tetragonal MoAl intermetallic in P4/nmm, (100) slab, 4.8 Å film / PBEsol+DMFT / computed VBM–CBM gap: 0.00 eV
tetragonal Mg20NiRh15Bi4 intermetallic in I4mm / GGA-PBEsol / density of states N(E) averaged over approximately EF ± 0.4 eV: 0.543 states/eV per atom